formula	case	method	remark	sole stable charge state within the SnO band gap [e]
an O vacancy near the interface of amorphous Al2O3 on SnO(001)	1.5 Å into the amorphous Al2O3 from interface 2, at a site bonded to 3 Al	r2SCAN+rVV10	one site in one model; shallow levels aren't counted	0.00